Simulation summary

* gas-phase dissociative ionization e⁻ + SiF3(NEt2) → SiF3⁺ + NEt2 + 2 e⁻: B2GP-PLYP-D3(BJ)//ωB97X-D3(BJ) (remark: not checked against measurements) thermochemical threshold Eth(0 K) 13.60 eV
* hexagonal SiC (P6_3mc), 4H, (10-11)[-12-10] shear, all other stress components relaxed: r²SCAN stored elastic energy under 1.4% shear deformation 1.3 meV per atom, stored elastic energy under 3.5% shear deformation 8.1 meV per atom, stored elastic energy under 7% shear deformation 32.3 meV per atom, stored elastic energy under 10.5% shear deformation 71.7 meV per atom, stored elastic energy under 14% shear deformation 125.2 meV per atom, stored elastic energy under 17.5% shear deformation 191.4 meV per atom
* hexagonal GaN, antisite gallium on the nitrogen sublattice (Ga_N), charge +1, spin 3/2, about C3v symmetry, nucleus: Ga with 4 N at 1.92 to 1.96 Å, 4.94 Å from the atom with the most spin, mean of 3 alike: HSE06 ⁶⁹Ga quadrupolar coupling constant CQ -10.8 MHz, asymmetry parameter η 0.70, spin density integrated over the atom's Voronoi cell 0.007 electrons, site-projected net spin of s character (PAW sphere) 0.001 electrons, integrated p spin density inside the atomic PAW sphere 0.005 electrons, d contribution to the site's PAW-sphere spin magnetisation 0.002 electrons
* monoclinic ZrO2 (P2_1/c), vacant oxygen site (Vac_O), charge -1, spin 1/2, on the O site with 4 Zr at a mean 2.21 Å, about C1 symmetry, nucleus: Zr with 6 O at 2.03 to 2.32 Å, 3.31 Å from the atom with the most spin: PBEsol on HSE06 geometries (remark: hardly checked against measurements for such a metal; the orbital term is left out, and may be large; the isotropic part lacks core polarization) Zr-91 spin-dipolar hyperfine constant A_dip (A∥ = A_iso + 2A_dip) 3.18 MHz
* SiClI2 on (010)-oriented ScSi with a mixed Sc/Si terminating layer (crystal axes chosen so that c < a < b): r2SCAN+rVV10//rev-vdW-DF2 (remark: the same calculation in rev-vdW-DF2 missed its lab check; the program warned about an electronic state) formation energy referenced to gas-phase HCl, SiH4, HI and H2 -5.03 eV
* reaction OH* → H* + O* on Co/Si-terminated CoSi(100) precovered with 15.4 Si per nm², slab area 1.17 × 10⁻¹⁴ cm² per cell: harmonic transition-state theory on optB88-vdW//rev-vdW-DF2 (remark: the same calculation in rev-vdW-DF2 missed its lab check on clean surfaces' barriers; the surface itself rearranges; the barrier may be too high, as the path starts above the reactants' lowest state) log10 kf(200 °C) in s⁻¹ 0.7, log10 kf(300 °C) in s⁻¹ 2.7, log10 kf(400 °C) in s⁻¹ 4.1
* reaction of Ru(CH2CHCH2)* with H* forming Ru* and CH3CHCH2* on Ru(0001): RPBE//rev-vdW-DF2 (remark: the saddle is only one stage's, and another may be higher; DFT didn't follow the whole path) E_act vs. separately adsorbed reactants 1.53 eV
* monoclinic InGaZnO4 (P2/m), complex of aluminum substituting for gallium and the oxygen self-interstitial (Al_Ga–O_i), net charge +2, row-wise ordering of Ga and Zn atoms: r²SCAN (remark: such values missed their lab check) initial-state O 1s BE shift vs. pristine bulk (one atom at 1.2 Å from the defect center, lower-valued of 2 distinct environments there) 3.51 eV, O 1s BE shift vs. defect-free bulk in the initial-state approximation (single atom 1.2 Å from the defect centre, higher-valued of 2 environments at this distance) 5.46 eV, initial-state O 1s BE shift vs. pristine bulk (one atom, 1.3 Å from defect center) 3.10 eV, initial-state O 1s BE shift vs. pristine bulk (one atom, 2.2 Å from defect center) 0.48 eV, initial-state O 1s BE shift vs. pristine bulk (one atom, 2.5 Å from defect center) 0.48 eV, initial-state O 1s BE shift vs. pristine bulk (one atom, 2.8 Å from defect center) 1.14 eV
* HfF(ads) on HfN(100) with Hf/N termination: RPBE//rev-vdW-DF2 (remark: the same calculation in rev-vdW-DF2 missed its lab check; the program warned about an electronic state) formation energy E_f with respect to solid hafnium and gaseous HF and H2 -0.59 eV
* gaseous GeMe3Cl⁺, doublet, cation of: chlorotrimethylgermane: ωB97X-D3(BJ) charge on the Ge atom from Hirshfeld population analysis (HPA) 0.54 e, min. Hirshfeld charge per Me ligand 0.09 e, most positive Hirshfeld partial charge among the CH3 ligands 0.31 e, charge on the Cl atom from Hirshfeld population analysis (HPA) -0.03 e, Hirshfeld spin population ρ_spin(Ge) 0.16, lowest net spin Nα − Nβ on one Me ligand (Hirshfeld partitioning) 0.05
* the reaction Ir(Me-amd)(CO)2(g) + 1/4 O2(g) → Ir(s) + CH3NC(CH3)NCH2(g) + 2 CO(g) + 1/2 H2O(g), Me-amd: N,N'-dimethylacetamidinate: ωB97M(2) with measured sublimation enthalpies (remark: the same calculation in ωB97M-V missed its lab check) reaction enthalpy at 298 K 1.29 eV
* Pd/Si-terminated Fe2P-type Pd2Si(0001) with one adsorbed F atom per cell, cut with its top layer 1.75 Å above the next (Pd/Si) layer, termination variant 1, 145 Å² surface cell: r2SCAN + Boltzmann transport (remark: this method missed its lab check on pure metals) diffuse scattering fraction 1 - p (0 for specular scattering) 0.193, surface-scattering contribution to the resistivity–thickness product per surface, thick-film limit 9.64 μΩ cm nm, cross section for diffuse scattering per defect 19.2 Å², increase in ρt over the clean surface, normalized to 1 defect per nm² 9.57 μΩ cm nm
* clean Mo(110) vs. a-Si3N4, σ(NH2) = 4.3 nm⁻², σ(NH) = 4.3 nm⁻², initial uptake of Mo(CO)6 after the inhibitor C6H6 (100 Pa; a full layer wherever it stays), precursor supplied at 10 Pa: transition-state theory on r2SCAN+rVV10 (no better than guessing on published processes) (remark: this method missed its lab check on sticking probabilities; first steps on ideal surfaces, not a film's selectivity; one patch of a glass that a learned potential made; the slab has a lower form; this approach missed its lab check on selectivity; uptake on Mo(110) is rough) decadic logarithm of the uptake rate ratio r(Mo(110))/r(Si3N4) at 150 °C 2.7, decadic logarithm of the uptake rate ratio r(Mo(110))/r(Si3N4) at 250 °C 1.9, decadic logarithm of the uptake rate ratio r(Mo(110))/r(Si3N4) at 350 °C 1.4
* tetragonal ordered Ge0.25Si0.75 (P-4m2), iodine substituting for germanium (I_Ge), chemically ordered alloy: DD-RSH-CAM (remark: a charge may not be stable; this method missed its lab check) double donor level (2+/+) above Ev 0.21 eV, double donor level (2+/+) below Ec 0.68 eV
* Mo(110) (clean surface), reaction MoO2Cl2 → MoOCl2* + O* at a full inhibitor layer of thiophene (bound by thiophene → C4H4S*; 2.6 per nm²), in-plane cell area 1.54 nm², pressure of the gas 10 Pa: transition-state theory on r2SCAN+rVV10 (remark: not checked against measurements; the product can fall back, so it assumes a further step that takes 1 s; with estimated vibrations) log10 of the net rate per site in s⁻¹ at 250 °C, ignoring competing reactions -7.3, log10 of the net rate per site in s⁻¹ at 400 °C, ignoring competing reactions -5.7, log10 of the net rate per site in s⁻¹ at 550 °C, ignoring competing reactions -5.4
* gaseous MeCp, name: methylcyclopentadienyl radical: ωB97X-D3(BJ) minimum C-H bond length 1.091 angstrom, longest C–H bond length 1.104 angstrom, shortest C–C bond 1.363 angstrom, bond length r_max(C–C) 1.491 angstrom
* bixbyite In2O3 (Ia-3): PBEsol (partly with r2SCAN force constants) frequency of the highest phonon mode 18.0 THz, direction-averaged vST 2.87 km/s, angle-averaged fast transverse acoustic (FTA) wave speed 2.92 km/s, compressional wave speed averaged over propagation directions 5.87 km/s
* methylated a-SiO2 (SiOCH model) with 2.8 Si-CH3 and 1.4 OH per nm², bis(cyclopentadienyl)dihydridomolybdenum adsorbed, in-plane cell area 1.45 nm², pressure of the gas 10 Pa: transition-state theory on rev-vdW-DF2//r2SCAN+rVV10 (remark: not checked against measurements; one patch of a glass that a learned potential made; the slab may have a lower form) log10 θeq of the intact molecule at 250 °C, neglecting reactions -6.5
* reaction HBr* + O* → OH* + Br* on Si-terminated Mo3Si(110): optB88-vdW//rev-vdW-DF2 (remark: the same calculation in rev-vdW-DF2 missed its lab check; no saddle was found on the path; the top lies below the separated reactants or products) E_max(proposed path) − ΣE(separately adsorbed reactants) -0.09 eV
* O-covered W(110) at a coverage of 7.1 O atoms/nm², starting from the clean surface, removal of one surface atom as WO2(g), periodic surface cell, 0.85 nm² in area: r2SCAN+rVV10 (remark: not checked against measurements; an upper bound) E_rem, lowest value among the sites found, any ligands sourced from the surface 11.04 eV
* otherwise hydrogen-covered germanium (110) surface, reaction Si3H8(g) → Si2H5* + SiH3* (dissociative adsorption) at two bonded surface atoms (bare Ge and bare Ge), slab model with a 1.36 nm² lateral cell: transition-state theory on RPBE//r2SCAN+rVV10 (remark: r2SCAN+rVV10 missed its lab check on barriers) decadic logarithm of the rate per available site in 1/s, from the gas phase over the barrier, at 1 Torr and 300 °C -11.4, decadic logarithm of the rate per available site in 1/s, from the gas phase over the barrier, at 1 Torr and 400 °C -9.7, decadic logarithm of the rate per available site in 1/s, from the gas phase over the barrier, at 1 Torr and 500 °C -8.4
* bare Cu(111) slab, Cl atom (bonded to 3 Cu of the surface; one of 2 alike) of reacted Cl2 (split into 2 × Cl (on Cu)), at a coverage of 1.14/nm²: r2SCAN ΔSCF on r2SCAN+rVV10 geometries (remark: not checked against measurements; other products may be lower) Cl 2p3/2 XPS chemical shift referenced to Cl bonded to Cl in gas-phase Cl2, with the work function of the surface without adsorbate added -4.77 eV, Cl 2p3/2 BE shift due to initial-state effects (reference: Cl attached to one Cl in an isolated Cl2 molecule, after addition of the work function of the surface without adsorbate) -1.08 eV, final-state contribution ΔE_final to the Cl 2p3/2 BE shift from Cl bonded to a neighboring Cl in gaseous Cl2 (vacuum-referenced by adding the adsorbate-free surface's work function) -3.69 eV
* a-In-Ga-O (cation ratio In:Ga = 3:1), O atom (neighbours Ga at 1.86 Å (which has 4 O), In at 2.16 Å (5 O), In at 2.26 Å (6 O); 2.71 Å from the defect) at an O vacancy holding one H (charge -1; as H on metal; the missing O was bonded to 2 In and 2 Ga; nearest metals Ga at 2.0 Å, In at 2.2 Å, In at 2.4 Å, Ga at 2.5 Å and Ga at 3.3 Å): HSE06 ΔSCF on r2SCAN geometries (remark: not checked against measurements; a learned potential made the glass; it may ionize in a larger cell; metals trap two of the electrons, and in HSE06 such forms are almost never as stable as charge +1; includes a lasting rearrangement of the glass; without the cell's charged background, about 0.2 eV higher per unit of positive charge) O 1s core-level shift (CLS) from the mean O binding energy in the pristine film 0.47 eV
* Sc + Se system (two neutral atoms in free space), state: lowest found, energy reference: free atoms: scalar-relativistic CCSD(T) (remark: not checked against measurements) interaction energy at a separation of 0.25 Å 7784.1 eV, interaction energy at a separation of 0.3 Å 5066.7 eV, interaction energy at a separation of 0.35 Å 3495.4 eV, interaction energy at a separation of 0.4 Å 2503.8 eV, interaction energy at a separation of 0.45 Å 1761.3 eV, interaction energy at a separation of 0.5 Å 1262.3 eV
* Sc-doped wurtzite GaN with Sc on 33.3% of cation sites, (0001)-oriented film at +3% biaxial strain, single Ga32Sc16N48 special quasirandom structure, lowest unconstrained polarization-switching path found for 48 formula units: LDA (remark: not checked against measurements) ferroelectric switching barrier 61.0 meV per formula unit
* TiN(100) (clean surface), HfCl4 adsorbed on a full inhibitor layer of butanethiol (bound by BuSH → C4H9S* + ½ H2; 5.6 per nm²), less one molecule per cell,, in-plane cell area 1.78 nm², pressure of the gas 10 Pa: transition-state theory on optB88-vdW//r2SCAN+rVV10 (remark: not checked against measurements; the reference layer relaxed to a lower form; with estimated vibrations) log10 θeq of the intact molecule at 250 °C, neglecting reactions -9.2
* pseudomorphic Fe/fcc-Co(111): PBEsol (remark: the same calculation in r2SCAN+rVV10 missed its lab check on wetting; a layer relaxed to another structure in this method) layer 1 addition energy per atom, relative to the equilibrium bulk metal (negative: wets) 0.22 eV, energy per atom to add ML 2, referenced to strain-free bulk metal 0.16 eV, Δγ for the first monolayer, bulk-metal reference 0.67 J m⁻², adsorption energy per atom of the first monolayer, free-atom reference (positive = exothermic) 5.44 eV, burial energy per atom of the first monolayer, below the substrate's top layer -0.05 eV
* amorphous-phase TiO2, reaction Ti-O + HF → Ti-F + H-O of one molecule with one Ti-O bond, bare site, one typical 2.17 Å bond, target Ti with 6 O neighbors, leaving O with 3 Ti neighbors, angles to the bond 102° and 112°: r2SCAN+rVV10 (remark: a learned potential made the glass) atoms-in-molecules (AIM) charge on the Ti undergoing attack 2.33 e, net Bader charge on the departing O -1.22 e
* the gas-phase abstraction AlF3 + SiCl3 → AlF2 + SiCl3F: PW6B95-D3(BJ)//ωB97X-D3(BJ) (remark: the same calculation in ωB97M-V missed its lab check on activation energies; a lower saddle may exist) ΔH‡(298 K) relative to separated reactants on the doublet surface 14.6 kJ/mol
* a-Al2O3 with 7.2 OH/nm², etch step *Al + *OH + HF(g) + HF(g) → *Al-F + HF(g) + H2O(g) (HF turning OH into H2O, with a second HF as the proton's relay), periodic surface cell, 1.11 nm² in area: r2SCAN+rVV10 (remark: one patch of a glass that a learned potential made; the surface is metastable, as it has a lower form) ΔZPE‡ (separated reactants → TS) 0.15 eV, difference in zero-point vibrational energy between the separated products and the separated reactants 0.02 eV
* Cl-covered Si(001)-2×1, reaction Ge2H6(g) + Cl* → GeH3* + GeH3Cl(g) (exchange with a surface group; the two bonds swap partners) at a surface Ge atom next to Ge, slab model with a 2.36 nm² lateral cell: HSE06-D3(BJ)//r2SCAN+rVV10 (remark: not checked against measurements; includes a rearrangement after desorption) desorption energy of the volatile product -0.03 eV
* polar orthorhombic (Pca21) Hf0.5Zr0.5O2 with Mg on 3.12% of the cation sites and compensating vacancies on 1.56% of the O sites, (001) film at -1% biaxial strain, one quasi-random Zr16Hf15MgO63 cell, lowest unconstrained path found for polarization reversal in 32 formula units: r2SCAN+rVV10 transition-state cell volume normalised by the number of cation sites 33.05 Å3, calculated electronic band gap (at the transition state) 4.21 eV